Simulation summary

YSi [Cmcm] (stoichiometric crystal) was studied in r2SCAN + transition-state theory with r2SCAN vibrations (remark: this method missed its lab check on diffusion in compounds; a lower path may exist), where its Arrhenius activation energy at 300 °C of the net-transport (not tracer) diffusivity of whole formula units (along b) equals 4.70 eV, its log10 of the net-transport (not tracer) diffusivity of whole formula units in cm²/s at 100 °C (along b) equals -62.7, its log10 of the net-transport (not tracer) diffusivity of whole formula units in cm²/s at 300 °C (along b) equals -40.5, its log10 of the net-transport (not tracer) diffusivity of whole formula units in cm²/s at 400 °C (along b) equals -34.3, its prefactor of the net-transport (not tracer) diffusivity of whole formula units (along b) equals 7 cm²/s and its activation volume of the net-transport (not tracer) diffusivity of whole formula units (along b) equals 1.51 atomic volumes. Within optB88-vdW//rev-vdW-DF2, dissociation of adsorbed SiHI into adsorbed SiI and an adsorbed H atom on Ni-terminated δ-Ni2Si(100) (axes b < a < c) (remark: the same calculation in rev-vdW-DF2 missed its lab check) is found to have an activation barrier from the adsorbed reactant of 0.23 eV. Within TASK on r2SCAN geometries, hexagonal SiC (4H, P6₃mc) with 1.0×10²¹ Al atoms/cm³ occupying 2.08% of the C positions (periodic array of neutral dopants, site beside 4 Si (hexagonal), at the undoped r2SCAN lattice, site symmetry 3m, no spin-orbit coupling) (remark: not checked against measurements; another form is close in energy, and other methods may prefer it) is found to have a band velocity relative to the undoped band's (corrected for the array's band folding, valence band, at the level that one hole per dopant would reach) of 0.79, a spectral weight kept by the unfolded band (valence band, at the level that one hole per dopant would reach) of 75 %, a share of the band on Al (valence band, at the level that one hole per dopant would reach) of 0.5 % and a share of the band on the replaced atom before doping (valence band, at the level that one hole per dopant would reach) of 1.6 %. Within LAK ΔSCF on r2SCAN geometries, an O atom (neighbours Zn at 1.98 Å (which has 4 O), In at 2.03 Å (4 O), In at 2.13 Å (6 O); 2.42 Å from the defect) at an O vacancy (charge +2; the missing O was bonded to 1 In, 1 Ga and 2 Zn; nearest metals Zn at 2.1 Å, Zn at 2.3 Å, In at 2.5 Å, Zn at 3.0 Å and Ga at 3.1 Å) in amorphous InGaZnO4 generated with a cooling rate of 3 K/ps (remark: not checked against measurements; a learned potential made the glass; includes a lasting rearrangement of the glass; without the cell's charged background, about 0.2 eV higher per unit of positive charge) is found to have a core-level O 1s binding-energy shift (relative to its element's mean in the defect-free film) of 0.39 eV. hydrogen loss from adsorbed CH2CHCCH (CH2CHCCH* → CHCHCCH* + H*) on the Ni/Si-terminated NiSi(010) slab with bulk axes b < a < c was studied in optB88-vdW//rev-vdW-DF2 (remark: not checked against measurements), where its reaction energy (each species adsorbed separately) equals 0.04 eV. Within r2SCAN-D4//PBE0-D3(BJ), the gas-phase reaction Al(N(CH3)2)2Cl → AlH(N(CH3)2)Cl + CH3NCH2 (remark: not checked against measurements) is found to have a reaction enthalpy at 298 K of 169.9 kJ/mol. an unsupported (110) nanosheet comprising 6 cationic layers of t-HfO2 (P42/nmc) (indexed on a 3.6 × 3.6 × 5.2 Å cell, with 1 HF taken up on each face per 26 Å² cell) was studied in r2SCAN on r2SCAN+rVV10 geometries (remark: not checked against measurements; it may have no barrier to the lower form; sensitive to the arrangement of H; only metastable), where its magnitude of the difference between its faces' vacuum levels equals 0.02 eV. gaseous YI (name: yttrium monoiodide) was studied in binary-encounter-Bethe (BEB) theory on Hartree-Fock orbitals with an ωB97M-V threshold (remark: not checked against measurements; Hartree-Fock's electronic state may differ from DFT's), where its total electron-impact ionization cross section at 8 eV equals 1.12 Å², its total electron-impact ionization cross section at 10 eV equals 2.39 Å², its total electron-impact ionization cross section at 12 eV equals 4.12 Å², its total electron-impact ionization cross section at 15 eV equals 6.56 Å², its total electron-impact ionization cross section at 20 eV equals 9.13 Å² and its total electron-impact ionization cross section at 30 eV equals 11.3 Å². An O atom (bonded to 1 In, 1 Ga and 2 Zn; 2.53 Å from the defect) at an O vacancy (charge 0; the missing O was bonded to 1 In and 2 Ga; nearest metals Ga at 1.5 Å, Ga at 1.6 Å, In at 2.7 Å, Zn at 3.3 Å and In at 3.5 Å) in amorphous In-Ga-Zn oxide (In:Ga:Zn = 1:3:2) was studied in LAK on r2SCAN geometries (remark: such values missed their lab check; a learned potential made the glass), where its quadrupole coupling C_Q of ¹⁷O equals 2.23 MHz. Within r2SCAN+rVV10, tetrakis(dimethylamido)titanium adsorbed on amorphous Si3N4 with 4.3 NH2 and 4.3 NH per nm² (1.16 nm² cell) (remark: not checked against measurements; one patch of a glass that a learned potential made; the slab has a lower form) is found to have a molecular adsorption energy (negative if bound) of -0.92 eV. Within r2SCAN+rVV10 with spin–orbit coupling, O on B's site beside an adatom of H in free-standing monolayer h-BN (remark: the electrons may not be bound; such values missed their lab check) is found to have a transition level above valence band (-1/-2) of 5.88 eV and a transition level relative to the vacuum level (-1/-2) of -0.17 eV. Within harmonic transition-state theory on optB88-vdW//rev-vdW-DF2, the reaction of adsorbed SiH4 with adsorbed Cl to form adsorbed SiH3 and adsorbed HCl on the Si-terminated (111) facet of CoSi2 (remark: the same calculation in rev-vdW-DF2 missed its lab check on barriers; only an estimate, as no saddle converged) is found to have a log10 of the backward rate constant in s⁻¹ (300 °C, per site at unit coverages) of 9.1. gaseous RhCp(CO) (name: carbonyl(cyclopentadienyl)rhodium) was studied in binary-encounter-Bethe (BEB) theory on Hartree-Fock orbitals with an ωB97M-V threshold (remark: not checked against measurements; Hartree-Fock's electronic state may differ from DFT's; a ground state's spin is unsure), where its total electron-impact ionization cross section at 50 eV equals 17.6 Å², its total electron-impact ionization cross section at 70 eV equals 18.8 Å², its total electron-impact ionization cross section at 100 eV equals 18.6 Å², its total electron-impact ionization cross section at 200 eV equals 15.2 Å², its total electron-impact ionization cross section at 500 eV equals 9.13 Å² and its total electron-impact ionization cross section at 1000 eV equals 5.60 Å². Within r2SCAN, a freestanding NW (wire axis ∥ [100], D = 0.57 nm) of Ag [Fm-3m] (6 atoms per repeat) is found to have a mean change in bond length on relaxing from the ideal cut of -3.4 % and a largest distance between nuclei across the wire of 4.1 Å. O at an interstitial site in a-Ga2O3 (at a site where it rests at charge 0 as a peroxide ion, with O bonded to Ga at 1.86 Å, Ga at 2.16 Å, and O bonded to Ga at 1.90 Å, Ga at 2.16 Å) was studied in HISS (remark: a learned potential made the glass; not checked against measurements, and a related check on crystals missed; a single hole may be bound too weakly; one site in one model), where its effective correlation energy U equals -1.60 eV. Within PBEsol, the band of the Si-O stretch of O bonded to two Al and Si (one mode per cell) at the reacting site after the step O-H* + SiCl4 → O-SiCl3* + HCl on hydroxylated α-Al2O3(0001) slab bearing 15.3 bridging OH per square nanometer of surface (1.4 nm² cell) (remark: the product may have lower forms) is found to have a mean length of the stretching bonds of 1.591 Å.